{"compound": "amorphous phase of InGaZnO4 (3 K/ps quench)", "system": "O atom (bonded to 1 In, 1 Ga and 1 Zn; 2.48 Å from the defect) at an O vacancy holding one H (charge -1; as H on metal; the missing O was bonded to 1 In, 1 Ga and 2 Zn; nearest metals Zn at 1.6 Å, Zn at 1.9 Å, Ga at 2.2 Å, In at 2.6 Å and Ga at 3.0 Å)", "method": "LAK on r2SCAN geometries", "remark": "such values missed their lab check; a learned potential made the glass; metals trap two of the electrons, and in HSE06 such forms are almost never as stable as charge +1", "¹⁷O QCC (C_Q) [MHz]": 4.29}
{"compound": "a-In–Ga–Zn–O with cation ratio In:Ga:Zn = 5:1:6", "system": "O atom (bonded to 1 In and 3 Zn; 3.73 Å from the defect) at interstitial H (charge -1; as a hydroxyl; nearest metals Zn at 2.4 Å, Ga at 2.5 Å, Zn at 2.6 Å, In at 2.8 Å and In at 3.0 Å)", "method": "HSE06 on r2SCAN geometries", "remark": "such values missed their lab check; a learned potential made the glass; it may ionize in a larger cell; metals trap two of the electrons, and in HSE06 such forms are almost never as stable as charge +1; the sign means little, as η is near 1", "¹⁷O QCC (C_Q) [MHz]": -2.62}
{"compound": "a-In–Ga–Zn–O with cation ratio In:Ga:Zn = 2:1:1", "system": "O atom (bonded to 2 In and 1 Zn; to 3 In and 1 Zn without the defect; 2.18 Å from the defect) at interstitial H (charge +1; as a hydroxyl; nearest metals Zn at 2.5 Å, In at 2.7 Å, In at 2.8 Å, In at 3.2 Å and In at 3.2 Å)", "method": "LAK on r2SCAN geometries", "remark": "such values missed their lab check; a learned potential made the glass", "¹⁷O QCC (C_Q) [MHz]": 2.44}
{"compound": "amorphous indium-zinc oxide (5:1 In:Zn)", "system": "O atom (bonded to 3 In and 1 Zn; 2.57 Å from the defect) at an O vacancy holding two H (charge +2; as one H on metal and a hydroxyl; the missing O was bonded to 4 In and 1 Zn; nearest metals Zn at 2.0 Å, In at 2.3 Å, In at 2.6 Å, In at 2.7 Å and In at 2.8 Å)", "method": "HSE06 on r2SCAN geometries", "remark": "such values missed their lab check; a learned potential made the glass", "¹⁷O QCC (C_Q) [MHz]": 2.65}
{"compound": "amorphous In-Ga-Zn oxide (In:Ga:Zn = 3:1:1)", "system": "O atom (bonded to 4 In; 2.96 Å from the defect) at an O vacancy holding one H (charge -1; as H on metal; the missing O was bonded to 3 In and 1 Ga; nearest metals Ga at 1.7 Å, In at 2.4 Å, In at 2.6 Å, In at 2.9 Å and In at 3.4 Å)", "method": "r2SCAN meta-GGA", "remark": "such values missed their lab check; a learned potential made the glass; it may ionize in a larger cell; metals trap two of the electrons, and in HSE06 such forms are almost never as stable as charge +1; includes a lasting rearrangement of the glass", "¹⁷O QCC (C_Q) [MHz]": 1.42, "quadrupolar asymmetry parameter ηQ": 0.47}
{"compound": "amorphous In-Zn oxide (In:Zn = 1:1)", "system": "O atom (bonded to 2 In and 2 Zn; 2.76 Å from the defect) at an O vacancy holding one H (charge +1; as H on metal; the missing O was bonded to 1 In and 3 Zn; nearest metals Zn at 1.9 Å, In at 1.9 Å, Zn at 2.1 Å, Zn at 2.6 Å and Zn at 3.3 Å)", "method": "HSE06 on r2SCAN geometries", "remark": "such values missed their lab check; a learned potential made the glass", "¹⁷O QCC (C_Q) [MHz]": 3.69}
{"compound": "a-In–Ga–Zn–O with cation ratio In:Ga:Zn = 1:1:2", "system": "O atom (bonded to 2 In and 2 Zn; 2.97 Å from the defect) at interstitial H (charge -1; as H on metal; nearest metals Zn at 1.7 Å, Ga at 1.7 Å, Zn at 2.9 Å, Zn at 3.0 Å and In at 3.3 Å)", "method": "LAK on r2SCAN geometries", "remark": "such values missed their lab check; a learned potential made the glass; usually not the lowest form at this charge; includes a lasting rearrangement of the glass", "¹⁷O QCC (C_Q) [MHz]": -1.51}
{"compound": "a-In–Ga–Zn–O with cation ratio In:Ga:Zn = 1:3:2", "system": "O atom (bonded to 1 In and 2 Ga at 1.84 to 2.12 Å), undefected host, quenched structure no. 5", "method": "r2SCAN with semicore states", "remark": "such values missed their lab check; a learned potential made the glass", "¹⁷O QCC (C_Q) [MHz]": 6.04}
{"compound": "a-In–Ga–Zn–O with cation ratio In:Ga:Zn = 1:3:6", "system": "O atom (bonded to 1 In, 1 Ga and 2 Zn; 3.04 Å from the defect) at interstitial H (charge -1; as H on metal; nearest metals Zn at 1.7 Å, Zn at 1.7 Å, Ga at 2.6 Å, Zn at 2.7 Å and Ga at 3.0 Å)", "method": "LAK on r2SCAN geometries", "remark": "such values missed their lab check; a learned potential made the glass; usually not the lowest form at this charge", "¹⁷O QCC (C_Q) [MHz]": 1.27}
{"compound": "a-In–Ga–Zn–O with cation ratio In:Ga:Zn = 1:1:4", "system": "O atom (bonded to 1 In and 3 Zn; 3.02 Å from the defect) at interstitial H (charge -1; as H on metal; nearest metals Zn at 1.7 Å, In at 1.9 Å, Zn at 2.5 Å, In at 2.9 Å and Zn at 3.2 Å)", "method": "LAK on r2SCAN geometries", "remark": "such values missed their lab check; a learned potential made the glass; usually not the lowest form at this charge", "¹⁷O QCC (C_Q) [MHz]": -1.89}
{"compound": "amorphous indium-zinc oxide (1:2 In:Zn)", "system": "O atom (bonded to 3 In and 1 Zn; 2.71 Å from the defect) at an O vacancy (charge 0; the missing O was bonded to 4 In; nearest metals In at 1.7 Å, In at 1.8 Å, In at 2.5 Å, Zn at 2.9 Å and In at 2.9 Å)", "method": "HSE06 on r2SCAN geometries", "remark": "such values missed their lab check; a learned potential made the glass; includes a lasting rearrangement of the glass", "¹⁷O QCC (C_Q) [MHz]": 2.78}
{"compound": "a-In–Ga–Zn–O with cation ratio In:Ga:Zn = 2:1:2", "system": "O atom (bonded to 3 In and 1 Zn at 2.02 to 2.23 Å), undefected host, quenched structure no. 2", "method": "r2SCAN with semicore states", "remark": "such values missed their lab check; a learned potential made the glass", "¹⁷O QCC (C_Q) [MHz]": -1.84}
{"compound": "a-In–Ga–Zn–O with cation ratio In:Ga:Zn = 4:2:3", "system": "O atom (bonded to 2 In and 2 Zn at 1.89 to 2.16 Å), undefected host, quenched structure no. 4", "method": "r2SCAN with semicore states", "remark": "such values missed their lab check; a learned potential made the glass", "¹⁷O QCC (C_Q) [MHz]": -2.33}
{"compound": "amorphous In-Ga oxide (In:Ga = 1:2)", "system": "O atom (bonded to 1 In and 2 Ga at 1.80 to 2.09 Å), defect-free, quenched sample 1", "method": "LAK on r2SCAN geometries", "remark": "such values missed their lab check; a learned potential made the glass", "¹⁷O QCC (C_Q) [MHz]": 5.37}
{"compound": "a-In–Ga–Zn–O with cation ratio In:Ga:Zn = 2:2:1", "system": "O atom (of a hydroxyl; neighbours Zn at 2.00 Å (which has 4 O), Ga at 2.01 Å (6 O), In at 2.31 Å (6 O); H at 0.975 Å; 0.98 Å from the defect) at interstitial H (charge -1; as a hydroxyl; nearest metals Ga at 2.4 Å, In at 2.4 Å, Zn at 2.5 Å, Zn at 2.7 Å and In at 3.1 Å)", "method": "LAK on r2SCAN geometries", "remark": "such values missed their lab check; a learned potential made the glass; metals trap two of the electrons, and in HSE06 such forms are almost never as stable as charge +1; includes a lasting rearrangement of the glass", "¹⁷O QCC (C_Q) [MHz]": -5.74, "quadrupolar asymmetry parameter ηQ": 0.28}
{"compound": "a-In–Ga–Zn–O with cation ratio In:Ga:Zn = 5:1:3", "system": "O atom (bonded to 1 In, 1 Ga and 1 Zn; to 1 In, 1 Ga and 2 Zn without the defect; 3.15 Å from the defect) at an O vacancy (charge +2; the missing O was bonded to 2 In and 2 Zn; nearest metals Zn at 2.3 Å, In at 2.6 Å, Zn at 2.8 Å, In at 2.8 Å and Ga at 3.1 Å)", "method": "r2SCAN meta-GGA", "remark": "such values missed their lab check; a learned potential made the glass; includes a lasting rearrangement of the glass", "¹⁷O QCC (C_Q) [MHz]": 6.15, "quadrupolar asymmetry parameter ηQ": 0.31}